Calculated properties

Compound, Symmetry, Case, Method, Remark, Result
Ta4RhIn, I422, -, HSE06, -, formation enthalpy 0.0 eV/atom
TiCo5, "F-43m, No. 216", on the lattice of HfCo5, r2SCAN, doubtful, mean nearest-neighbor separation 2.501 Å; Ti-site bond length averaged over the 16 nearest neighbours 2.805 Å